At the DFT (r2SCAN) level, Mg₂Ga₄Al (I4/mmm) shows a reflectance at a wavelength of 450 nm of 71 %, a reflectance at a wavelength of 550 nm of 71 %, a reflectance at a wavelength of 633 nm of 68 % and a reflectance at a wavelength of 650 nm of 66 %.
At the DFT (r2SCAN) level, HfZrMnCo (P4mm) shows an avg. Bader vol. (Hf) of 15.7 Å³, an avg. Bader vol. (Zr) of 15.8 Å³, an avg. Bader vol. (Mn) of 18.9 Å³ and an avg. Bader vol. (Co) of 18.3 Å³.
According to DFT (r2SCAN), Ba₂CaIn₂O₆ (I4/mmm) has a ratio of bulk to shear moduli (K/G) of 2.38, a longitudinal elastic wave velocity (v_l) of 5.28 km/s, a transverse sound velocity of 2.74 km/s, an average sound speed v_avg of 3.07 km/s, a Debye temperature of 362 K and a κ_min of 0.94 W/m-K.
At the DFT (r2SCAN) level, Sr₃Pd₈Pt (R3̄m) shows an atomic volume of 19.3 Å^3/atom.
According to hybrid DFT (HSE06), ordered CsSb₀.₅As₀.₅ (Imm2) has a calculated minimum direct energy gap of 0.72 eV, a calculated band gap including spin-orbit coupling of 0.46 eV and a calculated minimum vertical band gap in the presence of SOC of 0.71 eV.
At the DFT (r2SCAN) level, TiV₂Pd₈ (C2/m) shows a Ti 3d PDOS per atom integrated over occupied states of 2.6, an occupied Ti 3d band centre relative to E_F of -2.45 eV, a V 3d PDOS per atom integrated over occupied states of 3.7, an occupied V 3d band centre relative to E_F of -1.81 eV, a Pd 4d PDOS per atom integrated over occupied states of 9.3 and an occupied Pd 4d band centre relative to E_F of -3.23 eV.
According to DFT (r2SCAN), NbZnGa₂ (I4̄m2) has a plasma energy of 4.41 eV, an rms Fermi velocity ⟨v_F²⟩^(1/2) of 6.17 ×10⁵ m/s, a resistivity–mean free path product (ρλ) of 16.1 ×10⁻¹⁶ Ω m², a minimum plasma frequency of 4.32 eV, a maximum plasma frequency of 4.59 eV and a figure of merit ρλ along the optimal transport axis of 15.2 ×10⁻¹⁶ Ω m².
According to DFT (r2SCAN), KBe₂P₃O₁₀ (C2/c) has a conduction-band effective mass at 2° from the a axis of 0.53 m_0, an electron effective mass m_e* along the b direction of 0.57 m_0 and an electron mass 2° off the ab-plane normal of 0.59 m_0.
At the r²SCAN+rVV10 shifted to the HSE06 gap level, Cs₂CaYbSb₂ (P4̄m2) shows a calculated blueshift of the absorption onset from the bandgap of 0.21 eV, an absorption threshold for vertical transitions at α = 10 μm⁻¹ of 2.66 eV, an α_dir(589 nm) of 0.79 per μm and an ideal solar cell efficiency for a 0.5 μm thick absorber with direct absorption only of 18.5 %.
At the r²SCAN+rVV10 shifted to the HSE06 gap level, C₂₀H₃₆N₄O₄P₂S₄ (P1̄) shows a refractive index at 46° from [001] at a wavelength of 589 nm of 1.61, a refractive index at 55° from [001] at a wavelength of 589 nm of 1.82 and a refractive index at 589 nm in a direction 37° from the a axis of 1.95.
According to r²SCAN+rVV10, C₉H₁₂O₅ (P1̄) has a ratio of bulk to shear moduli (K/G) of 2.05, a longitudinal elastic wave velocity (v_l) of 3.93 km/s, a transverse sound velocity of 2.14 km/s, an average sound speed v_avg of 2.38 km/s, a Debye temperature of 353 K and a κ_min of 1.1 W/m-K.
According to DFT (r2SCAN), LaCu2In5 (Immm) has a g(E_F) of 0.29 per eV per atom.
According to r²SCAN+rVV10, CsTlZn2Cl6 (C2/c) has an energy above hull (E_hull) of 43 meV per atom, a cohesive energy per atom of 3.01 eV/atom, a ρ of 3.62 g/cc and a SOC-corrected formation energy of -1.554 eV/atom.
According to DFT (r2SCAN), Sc₂CHF (P3m1) has a F 2p PDOS per atom integrated over occupied states of 5.6 and an occupied F 2p band center relative to the valence band maximum of -6.96 eV.
At the DFT (r2SCAN) level, La₂PdPt₆B (R3̄m) shows a shortest Pt–B bond length of 2.10 Å, a shortest Pd–Pt bond length of 2.69 Å and a shortest La–Pt bond length of 3.07 Å.
According to DFT (r2SCAN), Ti₃NbC₂P₂ (P3m1) has a CIELAB lightness L* of 75, an a* of -1, a CIELAB b* (+ yellow, − blue) of 1 and a C* value in CIELAB color space of 1.